DFT results

rev-vdW-DF2 gives Mo(cyclo[CCHCHCHCH]) adsorbed on Mo(321) a shortest Mo(adsorbate)–Mo(surface) bond length of 2.44 Å, a shortest adsorbate-to-substrate C–Mo bond distance of 2.15 Å, a shortest adsorbate-to-substrate H–Mo bond distance of 2.10 Å, a longest C-C bond length in the adsorbate of 1.55 Å, an intra-adsorbate C–H bond length of 1.14 Å and a max. Mo-C bond length (adsorbate) of 2.50 Å.